Simulation summary

When orthorhombic TbNiGe(101) (#62) (non-spin-polarized) is calculated with r2SCAN meta-GGA, the surface energy is 1.15 J/m^2.
We ran r2SCAN meta-GGA on tetragonal ScGeO(102) (#129) and found that its electron work function is 3.85 eV.
When wurtzite-derived beryllium silicon nitride is calculated with HSE06+D3, the enthalpy of formation is -1.42 eV per atom.
We ran r²SCAN+rVV10 on triclinic Bi14CrO24 (#1) and found that its magnetic moment is 0.00 Bohr magnetons per atom.